At the r²SCAN level, Sn segregated at the Σ9 (221)[1-10] symmetric tilt grain boundary in bcc Mo (one solute atom per 0.89 nm²) (remark: not checked against measurements) shows a surface segregation energy from a substitutional site in bulk Mo, solute left at its as-cleaved site (negative if bound) of -2.36 eV.